Computed values

## HfMoSn in I4mm
WC results
theoretical E_gap: 0.00 eV

## AuSnZr6 in Pm-3
r2SCAN+SOC results
remark: doubtful: it includes the strain energy of another functional's geometry
E_f: -0.43 eV per atom

## Al2Pd in Fm-3m, biaxially strained by +3.6% in the (001) plane, cell otherwise fixed
optB88-vdW results
remark: without LO-TO splitting
maximum zone-center phonon frequency (no LO-TO splitting): 251 cm⁻¹

## Rh3Ti2Y in P4/mmm
PBEsol results
E_f: -0.76 eV per atom

## ordered ZrS0.75Se0.5Te0.75 in P3m1
rVV10 results
E_f: -1.11 eV per atom

## BBrCa2N2 in R-3m
HSE06 results
theoretical E_g (direct): 4.371 eV

## Ag4AlGe2PbSr2 in C2
r2SCAN results
theoretical E_gap: 0.00 eV

## CsF6Fe in R-3m
r2SCAN+rVV10 results
E_f: -2.43 eV per atom

## AgCaGe2Pt in I-4m2
PBEsol results
product of resistivity and electron mean free path in the ab plane: 13.59 10⁻¹⁶ Ω m²
ρ_0λ along c: 11.31 10⁻¹⁶ Ω m²
ν_VRH: 0.362
isotropic aggregate V_P: 3.946 km s⁻¹
polycrystalline transverse sound velocity: 1.833 km s⁻¹
elastic Debye temperature θ_D: 229.6 K

## Be3MgSeTe3 in R3m
SevenNet-l3i5 (machine-learned potential) results
lowest ω_opt(Γ) (< 0 if imaginary): 27.98 cm⁻¹

## Hf2InNb in P4/mmm
PBEsol results
remark: doubtful
average v_F: 3.782 10⁵ m/s
bare c-axis plasma frequency ω_p,c: 3.102 eV
ρ_0λ along c: 21.15 10⁻¹⁶ Ω m²

## Cl2Mg in I-42d
PBEsol results
remark: doubtful
unit cell dimension a: 6.045 Å
c-axis length: 10.13 Å

## Cs2MoO2S2 in C2/c, -3.6% biaxial strain in the (001) plane
r2SCAN results
lowest ω_opt(Γ) (< 0 if imaginary): 27.10 cm⁻¹
⟨ε_∞⟩: 3.320
direction-averaged n(0): 1.822

## VPdGa2 in P4/mmm
HSE06 results
lowest ω_opt(Γ) (< 0 if imaginary): 99.22 cm⁻¹

## InTa3 in P4/mmm, +2.4% [001] uniaxial strain
rMS-RPBEl results
volume: 18.8 Å3/atom

## Bi2OS2 in P4/nmm, +3% biaxial strain in the (001) plane, other dimensions held
PET-MAD-S 1.6+D3(BJ) (machine-learned potential) results
remark: without LO-TO splitting
maximum zone-center phonon frequency (no LO-TO splitting): 450 cm⁻¹

## Li5InO4 in P2/m
HSE06 results
volume: 9.1 Å3/atom

## MnP-type NiSi in Pnma, +2% [100] uniaxial strain
r2SCAN results
density of states within about 0.2 eV of the Fermi energy: 0.244 states/eV per atom
energy relative to the unstrained structure: 2.896 meV/atom
longitudinal stress in uniaxial tension (+) or compression (−): 4.019 GPa

## CuAgIn2Se2Te2 in P1
r2SCAN results
lowest ω_opt(Γ) (< 0 if imaginary): 39.84 cm⁻¹

## Ga2S4Sb in I4/m, (001) in-plane biaxial strain of +1.6%
HSE06 results
volume: 25.1 Å3/atom

## CdMgS3Sn in P3m1
PET-OMat-S (machine-learned potential) results
volume: 21.3 Å3/atom

## O4Sr3Zn in Cmmm
PBEsol results
remark: doubtful
hole effective mass (harmonic mean over directions): 0.829 m_0

## matlockite-type BaFCl in P4/nmm
HSE12s results
theoretical E_g (direct): 6.973 eV

## rhombohedral perovskite KNbO3
DSH results
theoretical E_g (direct): 5.663 eV